Calculated properties

Crystal & Space group & Case & Theory & E_form [eV per atom] & experiment \\
\hline
LiBa2NiO4 & I-4 & - & r2SCAN+U & -2.05 & - \\
Li10Zn2O7 & Amm2 & - & r2SCAN & -1.85 & - \\
BaPtCl4 & P4_2/mmc & - & r2SCAN & -1.73 & - \\
CeFeO3 orthoferrite & - & - & r2SCAN & -2.77 & - \\
Fr5I3BrCl & P4mm & - & r2SCAN+rVV10 & -1.88 & - \\
LiOH·H2O & Cmc2_1 & - & r2SCAN+D4 & -1.31 & LiOH(H2O) (C2/m): formation enthalpy -788.01 kJ/mol (298.15 K) \\
MoCl3 & P-31c & - & r2SCAN+U+rVV10 & -1.31 & MoCl3 (α, C2/m): formation enthalpy -403.3 kJ/mol (298.15 K) \\
RbLi(O2)2 & I-42d & - & r2SCAN & -0.91 & - \\
CaY4ON4 & I4/mmm & - & r2SCAN & -2.19 & - \\
Na3Tl5S8 & P422 & - & r2SCAN & -0.56 & - \\
half-Heusler LiMgBi & - & - & HSE06 & -0.36 & - \\
NaPbP2Se6 & P2_1 & no spin & r2SCAN & -0.42 & - \\